AgRuTaO5 [P21/c] was studied in r2SCAN meta-GGA, where its volume equals 12 Å³ per atom.

trigonal Y3AlSb4 [P3m1] was studied in r2SCAN+rVV10, where its net moment equals 0.0 μB per atom.

Within revTPSS, tetragonal TiVGe [I4/mmm] is found to have an energy of formation of -0.7 eV per atom.

CaMnAl2O6 [C2/c] was studied in r2SCAN+U (remark: the magnetic order is undecided), where its net moment equals 0.3 μB per atom.

Within r2SCAN meta-GGA, triclinic SrCrTiO6 [P-1] is found to have a volume of 13 Å³ per atom.

trigonal CuScO [P3] was studied in r2SCAN meta-GGA, where its volume equals 13 Å³ per atom.

Within r2SCAN+rVV10, monoclinic Y3S5 [P21/c] is found to have a volume of 21 Å³ per atom.

Within r2SCAN+rVV10, YCoGaTe5 [C2/m] is found to have a density of 6.07 g/cm³, an energy above competing phases of 139 meV/atom and a cohesive energy of 3.69 eV/atom.

GdAsO3 [P63/mmc] was studied in r2SCAN meta-GGA, where its gain of a spin spiral over the lowest collinear order equals 0.4 meV per magnetic atom.

Within r2SCAN meta-GGA, triclinic CsSrSi2NH6F22 [P1] is found to have an energy of formation of -2.3 eV per atom.

Within r2SCAN meta-GGA, monoclinic Er2RhSi2 [C2/m] is found to have a volume of 19 Å³ per atom.

Within r2SCAN meta-GGA, tetragonal Ti11Co2NiC11 [P4/mmm] (remark: the magnetic order is undecided) is found to have a net moment of 0.2 μB per atom.

Within r2SCAN meta-GGA, orthorhombic Al2SnSi2 [Pmma] (spin-unpolarized) is found to have a density of 3.68 g/cm³, a cohesive energy of 3.89 eV/atom and a states at Fermi level of 0.227 per eV per atom.

Sr8Ti5Re3O24 [Pm-3m] was studied in r2SCAN+U, where its bulk modulus equals 192 GPa.

Within r2SCAN meta-GGA, orthorhombic MnCo2B (012) [Immm] (remark: perhaps lowered by a distortion) is found to have a surface energy of 1.5 J/m².

Within HSE06 hybrid DFT, CdI2-type SiS2 is found to have a band gap of a free layer in HSE06 of 2.23 eV.

trigonal Zn2ScAlS5 [P3m1] was studied in optB86b-vdW, where its volume equals 20 Å³ per atom.

ErNi2ScO5 [P-1] was studied in r2SCAN+U, where its energy above competing phases equals 36 meV/atom.

orthorhombic ScAlSiO5 [Pna21] was studied in r2SCAN meta-GGA, where its density equals 2.95 g/cm³ and its cohesive energy equals 6.64 eV/atom.

trigonal Al3C [P3] was studied in r2SCAN meta-GGA, where its volume equals 14 Å³ per atom.

tetragonal SiSeF8 [P-421m] was studied in r2SCAN+rVV10, where its net moment equals 0.0 μB per atom.

Sr3PdSb3 [C2/m] (no spin) was studied in r2SCAN meta-GGA, where its volume equals 31 Å³ per atom.

tetragonal NiTh4N4 (110) [I4/mmm] (spin-unpolarized) was studied in r2SCAN meta-GGA, where its work function equals 2.4 eV.

rhombohedral TiTa3O6 [R-3] was studied in r2SCAN+U, where its energy of formation equals -2.8 eV per atom.